DFT results

NiSi on InGaP2(110) | r²SCAN with HSE06 band edges (remark: this method failed a lab check: a barrier's change between two contacts on one III–V crystal; this method failed a lab check: a barrier's change between two nitrides or other such compounds on Si or Ge) | electron injection barrier 0.748 eV | hole injection barrier 0.985 eV